DFT results

1. NbWMo6 in Pmmm, 2 + 2 superlattice: DFT (PBE) mean separation ⟨d⟩ between niobium and its 8 closest neighbors 2.775 Å
2. Mo2W2NbTa in Amm2, No. 38, SL with (m, n) = (1, 1): DFT-LDA mean separation ⟨d⟩ between niobium and its 8 closest neighbors 2.753 Å
3. W4NbTa in Cmme, No. 67, SL with (m, n) = (2, 2): DFT (PBEsol) mean separation ⟨d⟩ between niobium and its 8 closest neighbors 2.777 Å